Computed values

Calculations on an O atom (bonded to 4 Zn at 1.97 to 2.00 Å) in a-InZnO (In:Zn = 1:3) (pristine, quenched model 7) with r2SCAN with semicore states (remark: such values missed their lab check; a learned potential made the glass) yield a C_Q(¹⁷O) of -2.08 MHz.

Calculations on a Rh dopant on a Ce site in ceria (cerium dioxide) with r²SCAN yield a shortest Rh–O separation, defect charge -3 of 2.00 Å and a distance of the Rh atom from the lattice site, charge -3 of 1.28 Å.

Calculations on NH2 adsorbed on Mo(321) precovered with 3.0 (CH3)3CN per nm² (1.67 nm² cell) with RPBE//rev-vdW-DF2 (remark: the same calculation in rev-vdW-DF2 missed its lab check on clean surfaces; the layer has a lower arrangement that the search missed; the search may have missed a lower arrangement of the layer; the clean surface's cell may differ in width) yield a ΔΔE_ads vs. clean surface (positive = weaker binding) of 0.38 eV.

With binary-encounter-Bethe (BEB) theory on Hartree-Fock orbitals with an ωB97M-V threshold, we obtain for gaseous SnMe(NH2) (name: amido(methyl)tin) (remark: this method missed its lab check) a σ_max (total electron-impact ionization) of 10.0 Å².

With rev-vdW-DF2, we obtain for the band of the bend of OH bonded to Si (mixed with the Si-O stretch of OH bonded to Hf and Si; motion of the slab's own bonds; one mode per cell) at the reacting site after the step O-Hf(OMe)3* + H2S → O-Hf(OMe)2(SH)* + MeOH (earlier: Hf(OMe)4 monomer binds at O-H and loses OMe as MeOH) on α-cristobalite SiO₂(101) with a single-silanol density of 4.9 nm⁻² (in-plane cell area of 1.6 nm²) (remark: not checked against measurements; the product may have lower forms; less sure, as it couples to atoms that were held) an infrared intensity per cell for polarization perpendicular to the surface of 86 km/mol.

Calculations on the band of the O-H stretch of weakly hydrogen-bonded OH bonded to two Hf (one mode per cell) at the reacting site after the step O-H* + SiH3(NSi2H6) → O-SiH3* + disilazane on hydroxylated m-HfO₂(1̄11) (2.3 terminal OH and 2.3 μ-OH per nm²) (in-plane cell area of 1.3 nm²) with r2SCAN+rVV10 (remark: not checked against measurements; the product may have lower forms) yield an infrared intensity per cell for polarization perpendicular to the surface of 14 km/mol.

With rev-vdW-DF2, we obtain for the band of the Si-H stretch of SiH bonded to three Si (2 modes per cell) beside the reacting site before the step SiH3CH3(g) → SiH3* + CH3* (at two bonded surface atoms (bare Si and bare Si)) on Si(110) surface with all other sites capped by H (in-plane cell area of 1.3 nm²) an intensity-weighted ⟨ν̃_harm⟩ of 2080 cm-1.

Calculations on the Si-Si oxidation step for Si in HF/H₂O₂/H2O solution (cluster model: SiH(SiH₃)F-SiH₃) (3 more explicit waters, c(etchant) = 1 mol/L, etchant preassembled, oxidation in multiple steps) with ωB97M-V/SMD//B3LYP-D4 (remark: this method missed its lab check; in ωB97M-V/SMD it lies below a neighboring minimum, so is no barrier from that side) yield a relative Gibbs energy of TS1 (Si-O bond forming and H transfer, 25 °C, separated reactants taken as zero) of 40.8 kJ/mol.

With RPBE//rev-vdW-DF2, we obtain for the dissociation of adsorbed SiH₂Cl₂ into adsorbed SiH₂Cl and Cl on the Ni-covered, Si-terminated NiSi₂(111) surface (15.6 Ni nm⁻²) (in-plane cell area 1.15 nm²) (remark: not checked against measurements; an adsorbed state may be short-lived; it may split as it lands) a surface reaction energy ΔE, each adsorbate in its own cell of -0.05 eV.

Calculations on a Cl atom (bonded to Zr; 3.9 Å above the adsorbate-free surface's top heavy atom) of intact adsorbed ZrCl4 on clean a-Al₂O₃ slab (surface coverage 0.90 nm⁻²) with r2SCAN ΔSCF on r2SCAN+rVV10 geometries (remark: not checked against measurements; one small patch, and a learned potential made the glass; at best metastable, as a reacted form is lower) yield a Cl 2p3/2 XPS chemical shift referenced to the Cl atom bonded to Zr in the free ZrCl₄ molecule of -1.89 eV, a Cl 2p3/2 CLS in the initial-state approximation, relative to Cl bonded to Zr in isolated ZrCl₄ molecules of -1.01 eV and a Cl 2p3/2 BE shift due to final-state effects, referenced to Cl bound to Zr in ZrCl₄ vapor of -0.88 eV.

With LAK on r2SCAN geometries, we obtain for an O atom (bonded to 4 In; 3.37 Å from the defect) at an O vacancy (charge +2; the missing O was bonded to 3 In; nearest metals In at 2.3 Å, In at 2.4 Å, In at 2.5 Å, Zn at 3.2 Å and In at 3.4 Å) in amorphous In-Ga-Zn-O (In:Ga:Zn = 2:1:2) (remark: such values missed their lab check; a learned potential made the glass; includes a lasting rearrangement of the glass) a C_Q(¹⁷O) of -2.03 MHz.

Calculations on a Fe dopant on a Ti site in rhombohedral BTO [R3m, #160] with r²SCAN yield a m_loc(Fe), q = +2, PAW-sphere projection of 2.38 Bohr magnetons, a m_loc(Fe), q = +1, PAW-sphere projection of 2.46 Bohr magnetons, a m_loc(Fe), q = -1, PAW-sphere projection of 4.08 Bohr magnetons and a m_loc(Fe), q = -2, PAW-sphere projection of 3.70 Bohr magnetons.

Calculations on a single Ti adatom at an A step (with a square microfacet) of Cu(111) with transition-state theory on PBEsol with r2SCAN+rVV10's prefactor (remark: the same calculation in r2SCAN+rVV10 missed its lab check on barriers; the adatom is metastable, as it's lower once it enters or rearranges the surface) yield a hopping rate per path along the step edge, at its foot, at 25 °C of 1.4e+08 s⁻¹, a hopping rate per path along the step edge, at its foot, at 100 °C of 8.9e+08 s⁻¹, a hopping rate per path along the step edge, at its foot, at 250 °C of 7.4e+09 s⁻¹ and a hopping rate per path along the step edge, at its foot, at 400 °C of 2.4e+10 s⁻¹.

With RPBE, we obtain for a single Mg adatom at an A step (with a square microfacet) of Ru(0001) (remark: the same calculation in r2SCAN+rVV10 missed its lab check on metal adatoms) an adsorption energy of the adatom attached to the step from the lower terrace, free-atom reference (negative = bound) of -2.617 eV.

Calculations on a bilayer of GaSe-type Ga2SeTe (Se-Ga-Ga-Te from the bottom) in AbbA BaaB stacking (anion positions in capital letters, lowest atomic plane first) with DFT-LDA (remark: not checked against measurements) yield a valence-band maximum (VBM) vs. vacuum above the slab of -4.932 eV and an E_CBM − E_vac (top side) of -4.037 eV.

Calculations on an O atom (bonded to 2 In and 2 Zn; 2.85 Å from the defect) at an O vacancy holding two H (charge 0; as two H on metals; the missing O was bonded to 2 In, 1 Ga and 1 Zn; nearest metals In at 2.0 Å, Ga at 2.3 Å, Zn at 2.6 Å, In at 2.6 Å and Zn at 3.5 Å) in underdense amorphous InGaZnO₄ of density 4.75 g/cm³ with r²SCAN (remark: such values missed their lab check; a learned potential made the glass; includes a lasting rearrangement of the glass; the sign means little, as η is near 1) yield a C_Q(¹⁷O) of -1.74 MHz and a η (EFG) of 0.90.

Calculations on Mo at the Ir(111)/3C-SiC(111) coincidence interface with Si-terminated SiC (area per solute 0.77 nm², supercell with 4:3 surface cells, rotation angle 30°, in-plane strains in SiC of 1.9% and 1.9%) with r²SCAN (remark: this method missed its lab check; an idealized interface, with no sites tried inside the SiC; the conductor would break within itself first) yield a Rice-Wang change in work of separation per solute atom, solute on the Ir fracture surface (negative if embrittling) of -0.30 eV and a work of separation with solute minus that without, per area (solute on the Ir side of the fracture) of -0.06 J m-2.

Calculations on Al on B's site next to B on N's site in h-BN [P63/mmc] (at the measured lattice, charge +1, spin 1/2, about Cs symmetry, nucleus: Al with 3 N at 1.77 to 1.99 Å, part of the defect, 2.19 Å from the atom with the most spin) with PBEsol on HSE06 geometries (remark: the sign means little, as η is near 1) yield a quadrupole coupling constant CQ(²⁷Al) of 14.8 MHz.

Calculations on a Zn atom (bonded to 4 O; 3.06 Å from the defect) at interstitial H (charge -1; as a hydroxyl; nearest metals Zn at 2.5 Å, Ga at 2.5 Å, Zn at 2.5 Å, Ga at 2.6 Å and Ga at 3.0 Å) in a-GaZnO (Ga:Zn = 1:1) with HSE06 on r2SCAN geometries (remark: such values missed their lab check; a learned potential made the glass; metals trap two of the electrons; includes a lasting rearrangement of the glass) yield a ⁶⁷Zn quadrupole coupling constant (C_Q) of -4.8 MHz.

With PBEsol ΔSCF on r2SCAN geometries, we obtain for a F dopant on an O site adjacent to a Ge dopant on a La site in hexagonal lanthana (charge +2, on the O site with 6 La at 2.73 Å, atom: Ge with 4 O at 1.78 to 1.81 Å, part of the defect) (remark: such values missed their lab check) a Ge 2p XPS chemical shift vs. Ge on the La site (q = +1) of 0.07 eV.

With HISS, we obtain for an interstitially incorporated O₂ molecule in amorphous indium-zinc oxide (In:Zn molar ratio of 1:1) (at a site beside a void where it rests at charge 0 as a triplet O2 molecule, with O bonded to no metal, and O bonded to In at 2.41 Å, In at 2.62 Å, Fermi level at the conduction band minimum, against O2 gas) (remark: a learned potential made the glass; not checked against measurements, and a related check on crystals missed; without dispersion; one site in one model) a defect formation energy, q = 0 of 1.38 eV, a defect formation energy, q = -1 of 0.02 eV and a defect formation energy, q = -2 of -0.30 eV.

Calculations on an ordered monolayer of the alcohol C8H18O (R-OH → RO* + ½ H2, R = octyl) on bare Ir(111) surface with BEEF-vdW on rev-vdW-DF2 geometries (remark: this kind of calculation missed its lab check) yield a SAM packing density with the lowest energy per adsorbate (3.93 vs 4.49 vs 5.24) of 4.49 molecules/nm².

Calculations on a Ga dopant on a Sn site adjacent to a Ta dopant on a Sn site in cassiterite (stannic oxide) (spin-1/2 center with charge +1, near-Cs symmetry) with HSE yield a sum of Ga atomic spin populations of -0.01 electrons, a sum of O atomic spin populations of 1.02 electrons, a sum of Sn atomic spin populations of -0.01 electrons and a sum of Ta atomic spin populations of 0.00 electrons.

Calculations on the band of the bend of NH bonded to two Si (the lower in wavenumber of 2 such; 3 modes per cell) at the reacting site before the step N-H* + HfBr4 → N-HfBr3* + HBr on β-Si3N4(0001) with 6.0 NH2 and 6.0 NH per nm² (1.5 nm² cell) with r2SCAN+rVV10 (remark: such values missed their lab check in r2SCAN+rVV10) yield an intensity-weighted ⟨ν̃_harm⟩ of 777 cm-1.